Calculated properties

crystal  space group  case  method  remark  result
Hf$_3$ZrSe$_7$Te  -  sheet, +2.4% equibiaxial in-plane strain  DFT (PBEsol)  -  average nearest-neighbor distance ⟨d$_{NN}$⟩ 2.684 angstrom; distance between the outermost atomic planes 3.391 angstrom; smallest first-neighbour distance of hafnium 2.655 angstrom; largest Hf–ligand distance in the first coordination shell 2.900 angstrom
AgCu$_3$O$_2$  Cmce  -  PBEsol0  -  theoretical direct band gap 2.561 eV
TaNb$_2$Ru$_9$  P-3m1  under biaxial strain of -1.6% in the (10-10) plane  DFT (PBEsol)  -  unit-cell edge length c 6.567 angstrom; calculated density 12.61 g/cm³; average nearest-neighbor distance ⟨d$_{NN}$⟩ 2.679 angstrom; smallest first-neighbour distance of niobium 2.679 angstrom; largest Nb–ligand distance in the first coordination shell 2.738 angstrom; strain component in the direction normal to (10-10) 1.242 %
MoSSe  -  sheet, -2% biaxial strain in its plane  r2SCAN meta-GGA  -  strain energy per atom 13.09 meV atom⁻¹; average in-plane stress (tensile positive) -3.438 N/m
HfZr3CN3  P3m1  -  r2SCAN meta-GGA  -  theoretical bandgap energy 0.0 eV
GaBSb$_2$  P-4m2  -  SevenNet-0+D3(BJ) (machine-learned potential)  -  lowest zone-center optical phonon frequency (negative if imaginary) 78.65 1/cm
InGa$_5$Te$_5$Se  -  sheet, +1.5% equibiaxial in-plane strain  DFT (PBEsol)  doubtful  conduction band minimum below the vacuum level 3.9 eV
Mg$_6$SeTe$_5$  Cmmm  -  r2SCAN meta-GGA  -  largest Te–ligand distance in the first coordination shell 3.176 angstrom